DFT results

Formula	System	Theory	Remark	Δ(2γ_int) per solute atom in the Rice-Wang model, solute on the CoSi₂ fracture surface (negative = embrittling) [eV]	Areal change in work of separation caused by the solute (negative if embrittling), solute on the CoSi₂ fracture surface [J/m²]
S substituting for Co at the coincidence interface of Si-terminated CoSi2(111) with Ti(0001)	one solute atom per 0.86 nm², matched at 7:12 surface cells, rotated by 10.9°, Ti strained by -2.2% and -2.2%	r²SCAN	this method missed its lab check; an idealized interface, with no sites tried inside the Ti; the partner has distorted; the fracture surfaces are metastable; a lower, rearranged form isn't counted; the host has moments that may be an artifact; the interface was relaxed in a higher electronic state; the conductor would break within itself first	-2.28	-0.43